formula, theory, remark, work of separation [J/m²]
Σ9 (111)/(-1-15)[1-10] asymmetric tilt grain boundary in bcc W, DFT-r2SCAN, not checked against measurements, 5.07
the Σ73 (830)[001] symmetric tilt grain boundary in fcc Rh, RPBE, not checked against measurements, 3.12
(201) twin in MnP-type NiSi, RPBE, not checked against measurements, 3.01
the Σ21 (111) twist grain boundary in fcc Al, DFT-PBEsol, not checked against measurements, 1.67
Σ21 [-111] symmetric tilt grain boundary with a (541) boundary plane in fcc silver, DFT-PBEsol, not checked against measurements; may depend on the cell's size, 1.83
Σ13 (320) symmetric tilt boundary about [001] in RuAl with the CsCl structure, RPBE, not checked against measurements; may depend on the cell's size, 2.97
the (102)[010] symmetric tilt grain boundary in β-Sn, DFT-r2SCAN, not checked against measurements; r2SCAN puts another bulk phase lower; a lower structure may exist; may depend on the cell's size, 0.69
Σ61 (954)[-111] symmetric tilt grain boundary in fcc Cu, RPBE, not checked against measurements; a lower structure may exist, 1.92